DFT results

Ga1 N1, pair made of a substitutional Fe impurity at the Ga site and a N vacancy defect, charge +1, spin 5/2, about Cs symmetry, nucleus: Ga with 3 N at 1.93 to 1.94 Å, 3.21 Å from the atom with the most spin, mean of 2 alike by DD-PBE0 on HSE06 geometries (remark: the isotropic part lacks core polarization) -> isotropic hf interaction constant a of ⁶⁹Ga 21.2 MHz, dipolar hyperfine coupling T(⁶⁹Ga) (A∥ = A_iso + 2T) 2.28 MHz
monoclinic Ga2O3, substitutional Mn impurity at the Ga site, charge 0, spin 2, on the Ga site with 6 O at a mean 2.00 Å, about C1 symmetry, nucleus: Ga with 6 O at 1.90 to 2.13 Å, 3.06 Å from the atom with the most spin by PBEsol on HSE06 geometries (remark: the isotropic part lacks core polarization) -> isotropic hf interaction constant a of ⁶⁹Ga 15.6 MHz, dipolar hyperfine coupling T(⁶⁹Ga) (A∥ = A_iso + 2T) 0.69 MHz